Simulation summary

## Ca2TiNbO6 in P4/mmm, #123
SevenNet-0 (machine-learned potential) results
formation energy from the elements: -2.89 eV atom⁻¹

## Li2Co3TaO8 in R-3m, #166
GGA-PBEsol results
formation energy from the elements: -1.81 eV atom⁻¹